## monoclinic AgH4C2N3Te2 (#14)
SevenNet-0+D3(BJ) (machine-learned potential) results
remark: doubtful: it relaxed to a cell whose proportions differ from the given one's by over 8%
heat of formation: -0.03 eV per atom

## rhombohedral Cd5Mg2S5Se2 (#160)
LDA results
remark: doubtful: it includes the strain energy of another functional's geometry
heat of formation: -0.80 eV per atom

## cubic TlLu3C (#221)
r2SCAN results
heat of formation: -0.67 eV per atom

## K2TeAt6 (I4/m)
OFR2 results
remark: doubtful: it includes the strain energy of another functional's geometry
heat of formation: -0.86 eV per atom